First-principles data

| Compound | Space group | Case | Functional | Result |
|---|---|---|---|---|
| orthorhombic In3Ga2P3As2 | Imm2 | +1% biaxial strain in the (001) plane | HSE06 hybrid DFT | frequency of the lowest Γ-point optical mode (negative values denote imaginary frequencies) 54.02 cm⁻¹ |
| trigonal SrMgCu2Ga2 | P-3m1 | - | HSE06 hybrid DFT | calculated energy band gap 0.0 eV |
| trigonal Ti6N | P-31m | - | HSE06 hybrid DFT | formation energy per atom -0.6 eV per atom |
| tetragonal ZrNb2Si2 | P4/mbm | - | HSE06 hybrid DFT | mean density of states in a window of roughly ±0.2 eV centred on E_F 0.182 states/eV per atom; shear modulus (VRH average) 130.3 GPa; VRH Young's modulus 317.8 GPa; C11 388.3 GPa; C12 91.92 GPa; C13 104.0 GPa |